Calculated properties

Task: estimate the hybrid DFT (HSE06) result for an In atom (bonded to 5 O at 2.07 to 2.24 Å; 3.1 Å from the defect's centre; 3.3 Å into the amorphous In2O3 from the interface) at an O vacancy with added N (charge +4; spin moment 1 μB; 0.3 Å into the amorphous In2O3 from the interface) in a stack of a-HfO2/a-In2O3 stack (remark: one small model of the interface; includes a wider rearrangement of the stack; atoms move off their sites).
Answer: q_IAO(In) in the ground state 1.24 e